Formula & Symmetry & System & Theory & Remark & Result \\
\hline
diamond cubic silicon & - & tellurium–tellurium defect pair (TeSi–TeSi), total magnetization (μB): 1 for q = +1, 0 for q = 0 & r2SCAN + one-dimensional multiphonon theory with HSE06 coupling & depends on the cell's size; other routes probably dominate; such values missed their lab check badly, and real capture can be far faster & direct multiphonon electron capture cross-section at 300 K, charge state +1 6.1e-14 cm² \\
3C-silicon carbide & - & platinum on the silicon site (PtSi), total magnetization (μB): 0 for q = +2, 1 for q = +1 & DD-r2SCAN + one-dimensional multiphonon theory with HSE06 coupling & the same atoms are lower as another defect; the carrier changes its orbital on the way; from an extrapolated curve; other routes probably dominate; such values missed their lab check badly, and real capture can be far faster & direct multiphonon electron capture cross-section at 300 K, charge state +2 1.1e-22 cm² \\
monoclinic HfO2 & P21/c & Sr on Hf's site next to interstitial Li, net spin 1 μB at charge +2 and 0 μB at charge +1 & DD-r2SCAN + one-dimensional multiphonon theory with HSE06 coupling & the host also self-traps holes; from an extrapolated curve; such values missed their lab check badly, and real capture can be far faster & hole trapping cross-section at 300 K, direct multiphonon mechanism, trap charge +1 before capture 1.5e-17 cm² \\